formula & symmetry & case & method & remark & result \\
\hline
BaLa$_2$S$_4$ & I-42d, #122 & (100) surface plane, another cut & r2SCAN & may be polar & surface energy 0.89 J/m² \\
LaNiPN & P4/nmm & - & r²SCAN+DMFT at 600 K with a fixed double counting & - & magnetic ions' share of the states at the poorer edge of the gap by DMFT, taken as 0 if there is no gap or a wide band sets it 0.00 % \\
Bi$_3$FeO$_6$ & Cmc2$_1$, #36 & - & HSE06 & - & calculated least direct gap 3.44 eV \\
A-site-ordered perovskite YCu$_3$Mn$_4$O$_{12}$ & Im-3, #204 & double counting: fixed, bands: pbesol, kelvin: 600 & PBEsol+DMFT at 600 K with a fixed double counting & - & magnetic ions' share of the states at the poorer edge of the gap by DMFT, taken as 0 if there is no gap or a wide band sets it 0.00 % \\
CsPt$_2$S$_3$ & R-3m, #166 & - & r²SCAN+rVV10 & - & volume 25.2 Å³ per atom \\
Ca$_6$HfO$_8$ & Fm-3m, #225 & - & r²SCAN+rVV10 & - & energy of formation -3.40 eV per atom \\
Zr$_5$NiSb$_3$ & P6$_3$/mcm, #193 & (10-10) surface plane, no spin & r2SCAN & - & surface energy 1.16 J/m² \\
Mg$_2$GaSbO$_6$ & R3, #146 & - & r2SCAN & - & net moment 0.00 μB per atom \\
BaV8O16 & P-1 & - & PBEsol+DMFT at 600 K & - & magnetic ions' share of the states at the poorer edge of the gap by DMFT, taken as 0 if there is no gap or a wide band sets it 77 % \\
K$_4$Mg$_3$H$_{10}$ & I4/mmm, #139 & - & r²SCAN+rVV10 & - & net moment 0.00 μB per atom \\
MnCoAl$_5$ & P4/mmm, #123 & - & r2SCAN & - & gain of a spin spiral over the lowest collinear order 0.0 meV per magnetic atom; share of a twist's cost that competing couplings take away 35 %; angle from collinear of the spiral's nearest spins that turn 0.00 °; twist of the spin spiral 0 ° per nm \\
Sb$_8$Te$_3$ & R-3m, #166 & - & r²SCAN+D4 & - & bulk modulus 33 GPa \\
MnRh$_3$ & Pm-3m, #221 & - & r2SCAN & - & shear modulus 114 GPa; Young's modulus 292 GPa \\
Mn2SbO2(AsO4) & Pnma & - & HSE06 & - & calculated least direct gap 3.64 eV; density 4.78 g/cm³ \\
Li4SnSe4 & Pnma & (310) surface & r²SCAN+rVV10 & - & surface energy 0.46 J/m² \\
TlCuMnS₂ & I4̄m2 & - & HSE06 & - & calculated band gap 2.11 eV \\